Calculated properties

crystal	space group	theory	formation energy [eV per atom]
Mg3Hg2Se5	Imm2	DFT-r2SCAN	-0.97
Sc7Si2Te2	Imm2	r²SCAN+rVV10	-0.89
Sr9Bi3N2	P-3m1	r²SCAN+rVV10	-0.95
Dy2Hg3	I4/mmm	DFT-r2SCAN	-0.51
Ga5As3Te3	Pmm2	r²SCAN+rVV10	-0.40
Zr3GeO8	I-42m	DFT-r2SCAN	-3.27
NaBaBi	P-62m	DFT-HSE06	-0.92
La3AsS6	Cmc21	r²SCAN+rVV10	-1.91
BiMg2O4	Fd-3m	DFT-r2SCAN	-2.13
Li2CoF4	Imma	r²SCAN+U	-2.81
FeAlTeO6	P-31c	r²SCAN+U	-1.92
Pt2Cu5	C2/m	DFT-r2SCAN	-0.13
La2Bi2Ti3O12	I4/mmm	DFT-HSE06	-2.82
orthorhombic CsCu5S3	-	DFT-r2SCAN	-0.48
CaZn11	I41/amd	DFT-r2SCAN	-0.20
Mn5Fe	Cmmm	DFT-r2SCAN	0.04